compound & symmetry & case & functional & result & expt. \\
\hline
MgPTe3 & R-3, No. 148 & - & r²SCAN & volume per atom 31.5 Å3/atom & - \\
Ti5Ge2N8 & R-3m, No. 166 & - & r²SCAN & elastic shear modulus 97 GPa; E 232 GPa & - \\
AuDySrTe3 & Pnma, No. 62 & - & r2SCAN+rVV10 & ΔEf -1.38 eV/atom & - \\
Ta3TiCu2O11 & Cc, No. 9 & - & r2SCAN+U & volume per atom 12.0 Å3/atom & - \\
Ta3O2(221) surface & P4/mmm, No. 123 & - & r²SCAN & work function Φ 3.62 eV & - \\
Sc2B3O & R-3m, No. 166 & spin-orbit: if heavy & r²SCAN & minimum over directions of the phonon-limited resistivity ρ at 300 K (r2SCAN, with SOC correction if any) 17.68 μΩ cm; r2SCAN electrical resistivity anisotropy ratio (max/min, including any SOC correction) 36.33; Ziman resistivity ρe-ph at T = 77 K (r²SCAN plus SOC correction, if any) 1.18 μΩ cm; phonon-limited TCR at 300 K 0.514 % per K; electron transport relaxation time τtr at 300 K (Drude model, r2SCAN, incl. any SOC correction) 16.2 fs; plasma frequency (r2SCAN, with any SOC correction) 3.39 eV & - \\
Fe2O3 & C2/c & transition: Curie & HSE06 fit to orders & HSE06 Weiss constant from a fit to ordered spin states -1235 K & Fe2O3 (α (haematite), R-3c): Curie-Weiss temperature -3000 K (very approximate, Curie-Weiss law poorly obeyed) \\
WSr2O5 & P2_12_12_1, No. 19 & - & r2SCAN+U & net magnetic moment μ 0.00 μB per atom & - \\